CCSD(T)//ωB97X-D3(BJ) predicts that O⁺ fragment ion production via e⁻ + CHF2O → CHF2 + O⁺ + 2e⁻ in the gas phase (parent molecule: difluoromethoxy radical) (remark: not checked against measurements) has a thermochemical threshold energy at 0 K of 17.69 eV.

CCSD(T)//ωB97X-D3(BJ) predicts that the gas-phase DEA pathway of InBr3(C2H4) with InBr3⁻ as the ionic fragment and C2H4 as the neutral fragment (remark: not checked against measurements) has a thermochemical threshold energy at 0 K of -1.93 eV.

PBE0-D3(BJ)//ωB97X-D3(BJ) predicts that the gas-phase ion-pair formation e⁻ + Ru(CO)3(CNMe) → Ru(CO)3⁺ + CNMe⁻ (as loosely held pieces) + e⁻ (CNMe: methyl isocyanide) (remark: not checked against measurements) has a thermochemical threshold energy at 0 K of 9.87 eV.

PBE0-D3(BJ)//ωB97X-D3(BJ) gives the NCO⁻ + NbF4 fragmentation channel in DEA to gaseous NbF4(NCO) (remark: not checked against measurements) a thermochemical threshold energy at 0 K of 0.42 eV.

r2SCAN-D4//ωB97X-D3(BJ) gives the gas-phase dissociative electron attachment e⁻ + ZnCl(NiPr2) → ZnCl⁻ + NiPr2 (remark: not checked against measurements) a thermochemical threshold energy at 0 K of 0.79 eV.

PBE0-D3(BJ)//ωB97X-D3(BJ) gives the gas-phase dissociative electron attachment e⁻ + Rh(hfac)(CO) → Rh(CO)⁻ + hfac (hfac: hexafluoroacetylacetonato) (remark: not checked against measurements) a thermochemical threshold energy at 0 K of 2.50 eV.

r2SCAN-D4//ωB97X-D3(BJ) predicts that the gas-phase dissociative electron attachment e⁻ + Si(O)Me → SiMe⁻ + O (remark: not checked against measurements) has a thermochemical threshold energy at 0 K of 5.32 eV.

PBE0-D3(BJ)//ωB97X-D3(BJ) gives the gas-phase ion-pair dissociation e⁻ + CFCl2I → CFCl2⁺ + I⁻ + e⁻ (remark: not checked against measurements) a thermochemical threshold energy at 0 K of 7.04 eV.

B2GP-PLYP-D3(BJ)//ωB97X-D3(BJ) gives the gas-phase dissociative ionization e⁻ + Si(O)HMe → Si(O)Me + H⁺ + 2 e⁻ (remark: not checked against measurements) a thermochemical threshold energy at 0 K of 17.08 eV.

PBE0-D3(BJ)//ωB97X-D3(BJ) gives the gas-phase dissociative electron attachment e⁻ + SiCl2(OH2) → SiCl(OH2) + Cl⁻ (remark: not checked against measurements) a thermochemical threshold energy at 0 K of 0.88 eV.

ωB97M-V//ωB97X-D3(BJ) predicts that the gas-phase dissociative ionization e⁻ + HfF(NMe2)2 → HfF(NMe2)⁺ + NMe2 + 2 e⁻ (remark: not checked against measurements) has a thermochemical threshold energy at 0 K of 10.31 eV.

CCSD(T)//ωB97X-D3(BJ) gives H⁺ fragment ion production via e⁻ + AsHF2 → AsF2 + H⁺ + 2e⁻ in the gas phase (remark: not checked against measurements) a thermochemical threshold energy at 0 K of 16.48 eV.

r2SCAN-D4//ωB97X-D3(BJ) gives the gas-phase ion-pair formation e⁻ + CoCl2(AsH3) → CoCl(AsH3)⁺ + Cl⁻ + e⁻ (remark: not checked against measurements) a thermochemical threshold energy at 0 K of 7.73 eV.

r2SCAN-D4//ωB97X-D3(BJ) predicts that Cl⁺ fragment ion production via e⁻ + SiCl3(OH) → SiCl2(OH) + Cl⁺ + 2e⁻ in the gas phase (remark: not checked against measurements) has a thermochemical threshold energy at 0 K of 17.69 eV.

r2SCAN-D4//ωB97X-D3(BJ) gives H⁺ fragment ion production via e⁻ + GeH2(OH2) → GeH(OH2) + H⁺ + 2e⁻ in the gas phase (remark: not checked against measurements) a thermochemical threshold energy at 0 K of 16.53 eV.

r2SCAN-D4//ωB97X-D3(BJ) gives the reaction LaCl3(AsH3)(g) + e⁻ → LaCl3⁻(g) + AsH3⁺(g) + e⁻ (remark: not checked against measurements) a thermochemical threshold energy at 0 K of 8.77 eV.

ωB97M-V//ωB97X-D3(BJ) gives the gas-phase dissociative ionization e⁻ + SiMe2(NH2)2 → SiMe2(NH2)⁺ + NH2 + 2 e⁻ (remark: not checked against measurements) a thermochemical threshold energy at 0 K of 10.30 eV.

r2SCAN-D4//ωB97X-D3(BJ) gives the gas-phase DEA reaction SiCl2(C2H4) + e⁻ → SiCl(C2H4) + Cl⁻ (remark: not checked against measurements) a thermochemical threshold energy at 0 K of 0.96 eV.

CCSD(T)//ωB97X-D3(BJ) gives Cl⁺ fragment ion production via e⁻ + PbOCl2 → PbOCl + Cl⁺ + 2e⁻ in the gas phase (remark: not checked against measurements) a thermochemical threshold energy at 0 K of 14.65 eV.

ωB97M-V//ωB97X-D3(BJ) gives the gas-phase dissociative ionization e⁻ + GaMeCl → GaCl + CH3⁺ + 2 e⁻ (remark: not checked against measurements) a thermochemical threshold energy at 0 K of 10.54 eV.

r2SCAN-D4//ωB97X-D3(BJ) predicts that the gas-phase dissociative ionization e⁻ + BF3(OH2) → BF2(OH2)⁺ + F + 2 e⁻ (remark: not checked against measurements) has a thermochemical threshold energy at 0 K of 13.08 eV.

B2GP-PLYP-D3(BJ)//ωB97X-D3(BJ) gives the gas-phase dissociative ionization e⁻ + SeH(OEt) → Se(OEt)⁺ + H + 2 e⁻ (remark: not checked against measurements) a thermochemical threshold energy at 0 K of 11.33 eV.

ωB97M-V//ωB97X-D3(BJ) predicts that dissociative ionization of gaseous Ir(OH)2 to Ir(OH)⁺ + OH + 2e⁻ by electron impact (remark: not checked against measurements; a ground state's spin is unsure; spin-contaminated) has a thermochemical threshold energy at 0 K of 12.62 eV.

PBE0-D3(BJ)//ωB97X-D3(BJ) predicts that the gas-phase dissociative electron attachment e⁻ + SiHClBrI → SiHClI + Br⁻ (remark: not checked against measurements) has a thermochemical threshold energy at 0 K of 0.52 eV.

r2SCAN-D4//ωB97X-D3(BJ) gives Br⁺ fragment ion production via e⁻ + GaHBr → GaH + Br⁺ + 2e⁻ in the gas phase (remark: not checked against measurements) a thermochemical threshold energy at 0 K of 14.47 eV.

B2GP-PLYP-D3(BJ)//ωB97X-D3(BJ) predicts that the gas-phase dissociative ionization e⁻ + NiCl2(NCMe) → NiCl(NCMe)⁺ + Cl + 2 e⁻ (NCMe: acetonitrile) (remark: not checked against measurements) has a thermochemical threshold energy at 0 K of 10.67 eV.

ωB97M-V//ωB97X-D3(BJ) gives the gas-phase dissociative electron attachment e⁻ + Hdmap → (CH3)2NCH2C(CH3)OH + H⁻ (parent molecule: 1-dimethylamino-2-propanol) (remark: not checked against measurements) a thermochemical threshold energy at 0 K of 3.11 eV.

r2SCAN-D4//ωB97X-D3(BJ) gives the gas-phase ion-pair formation e⁻ + AlH2(NHMe) → AlH2⁻ + NHMe⁺ (rearranged) + e⁻ (remark: not checked against measurements) a thermochemical threshold energy at 0 K of 9.32 eV.

CCSD(T)//ωB97X-D3(BJ) gives Br⁺ fragment ion production via e⁻ + NbBr4 → NbBr3 + Br⁺ + 2e⁻ in the gas phase (remark: not checked against measurements) a thermochemical threshold energy at 0 K of 15.15 eV.

ωB97M-V//ωB97X-D3(BJ) predicts that the gas-phase dissociative electron attachment e⁻ + SbH2Me → SbH2 + CH3⁻ (remark: not checked against measurements) has a thermochemical threshold energy at 0 K of 2.33 eV.

r2SCAN-D4//ωB97X-D3(BJ) predicts that O⁻ formation by electron impact on gas-phase ClO3F (ion-pair channel, with ClO2F⁺ left as a weakly bound complex) (remark: not checked against measurements) has a thermochemical threshold energy at 0 K of 13.47 eV.

r2SCAN-D4//ωB97X-D3(BJ) predicts that the gas-phase ion-pair formation e⁻ + PCl2(OtBu) → PCl(OtBu)⁺ + Cl⁻ + e⁻ (remark: not checked against measurements) has a thermochemical threshold energy at 0 K of 7.00 eV.